interstitial H near the interface of amorphous Y2O3 on amorphous SiO2, 3.9 Å into the amorphous SiO2 from interface 1, bonded to 1 O at charge +1, bonded to 1 Si at charge -1 by TASK (remark: one site in one model; its depth differs with its charge; the same calculation in HSE06 missed its lab check) → effective U for charge state 0 -0.46 eV
a single Cu adatom at an A step (with a square microfacet) of Zn(0001) by transition-state theory on RPBE with r²SCAN+rVV10's prefactor (remark: the same calculation in r2SCAN+rVV10 missed its lab check on barriers; the adatom is metastable, as it's lower once it enters or rearranges the surface; only a scale, as the barrier is under 3 kT) → rate constant k(25 °C) per path for descent of the step by the exchange mechanism 1.2e+12 s⁻¹, rate constant k(100 °C) per path for descent of the step by the exchange mechanism 1.3e+12 s⁻¹, rate constant k(250 °C) per path for descent of the step by the exchange mechanism 1.5e+12 s⁻¹, rate constant k(400 °C) per path for descent of the step by the exchange mechanism 1.6e+12 s⁻¹
baddeleyite-type HfO2, Al_Hf-S_O associate, charge 0, spin 1/2, on the O site with 3 Hf at a mean 2.08 Å, about C1 symmetry, nucleus: S with 1 Al at 2.25 Å, 1 O at 2.28 Å and 3 Hf at 2.56 to 3.02 Å, part of the defect and with the most spin by HSE (remark: this charge is never the stable one; the isotropic part lacks core polarization) → isotropic hyperfine parameter a for ³³S 54.7 MHz, anisotropic ³³S hyperfine parameter b (A∥ = a + 2b) 48.3 MHz
gaseous Sn(nBu)Cl3, name: butyltrichlorotin by G0W0@ωB97X-D3(BJ)//ωB97X-D3(BJ) (remark: not checked against measurements) → ionisation energy of occupied level 2, counted from the highest, degenerate levels grouped 11.7 eV, ionisation energy of occupied level 3, counted from the highest, degenerate levels grouped 12.1 eV, ionisation energy of occupied level 4, counted from the highest, degenerate levels grouped 12.5 eV, ionisation energy of occupied level 5, counted from the highest, degenerate levels grouped 12.7 eV, ionisation energy of occupied level 6, counted from the highest, degenerate levels grouped 12.9 eV, ionisation energy of occupied level 7, counted from the highest, degenerate levels grouped 13.4 eV
amorphous In-Ga-Zn oxide (In:Ga:Zn = 4:1:1), O atom (bonded to 3 In; 2.67 Å from the defect) at an O vacancy holding one H (charge +1; as H on metal; the missing O was bonded to 2 In, 1 Ga and 1 Zn; nearest metals Ga at 1.9 Å, In at 2.3 Å, Zn at 2.5 Å, In at 2.7 Å and In at 3.9 Å) by HSE06 on r²SCAN geometries (remark: such values missed their lab check; a learned potential made the glass) → ¹⁷O QCC (C_Q) 5.61 MHz
amorphous Ga-Zn oxide (Ga:Zn = 1:2), Zn atom (with a share of the trapped electrons; neighbours O at 2.00, 2.18 and 2.30 Å; nearest metal Zn at 2.44 Å; 2.8 Å from the defect) at an O vacancy holding one H (charge -1; as H on metal; the missing O was bonded to 1 Ga and 3 Zn; nearest metals Ga at 1.8 Å, Zn at 2.1 Å, Zn at 2.2 Å, Zn at 2.8 Å and Zn at 3.2 Å) by r²SCAN (remark: not checked against measurements; a learned potential made the glass; metals trap two of the electrons, and in HSE06 such forms are almost never as stable as charge +1; without the cell's charged background, about 0.2 eV higher per unit of positive charge; with the core hole its sign may differ) → initial-state Zn 1s core-level shift (CLS) from the mean Zn binding energy in the defect-free film 0.92 eV, Zn 1s binding energy shift in the initial-state approximation, relative to the same atom without the defect 0.88 eV
TaN in No. 189, vacancy-assisted germanium migration, occupying the Ta lattice site, associated with a missing Ta atom by r²SCAN (remark: this method missed its lab check; may not be converged with the cell's size; a structure wasn't relaxed in its final electronic state) → diffusion activation energy at constant vacancy concentration 4.29 eV
Li/Ga co-substituted wurtzite ZnO with cation-site fractions of 16.7% Li and 16.7% Ga, stress-free, single Zn32Li8Ga8O48 special quasirandom structure, collective polarization reversal through the hexagonal-BN-like intermediate by DFT-LDA (remark: the same calculation in r2SCAN+rVV10 missed its lab check; real films switch at far lower fields) → intrinsic coercive field from the maximum slope of the switching path, forward 14.0 MV/cm, backward intrinsic coercive field (maximum-slope estimate from the switching path) 14.4 MV/cm